{"formula": "V4TiO12", "sg": "P2_13", "xc": "r2SCAN", "net magnetic moment [μB/atom]": 0.0}